Calculations on the band of the Si-H stretch of SiH bonded to Ge and two Si (one mode per cell) at the reacting site before the step GeH3* → GeH* + H2(g) (at two bonded surface atoms (Ge-GeH3 and Ge-H)) on Si(110) slab with H atoms on the remaining surface sites (in-plane cell area of 1.3 nm²) with r2SCAN+rVV10 (remark: not checked against measurements; this method's intensities are noisy on Si and Ge, and weak ones by twofold or more) yield an IR intensity per cell from the dynamic dipole normal to the surface of 8.6 km/mol. With r2SCAN+rVV10, we obtain for the band of the antisymmetric deformation of CH3 bonded to N (the lower in wavenumber of 2 such; 2 modes per cell) at the reacting site after the step O-H* + O-Hf(NEtMe)3* → (O)2Hf(NEtMe)2* + HNEtMe (earlier: Hf(NEtMe)4 binds at O-H and loses NEtMe as HNEtMe) on OH-terminated amorphous SiO2 (4.1 OH nm⁻²) (in-plane cell area of 1.5 nm²) (remark: not checked against measurements; one small patch, and a learned potential made the glass; the product may have lower forms) an IR intensity per cell from the dynamic dipole normal to the surface of 6.9 km/mol.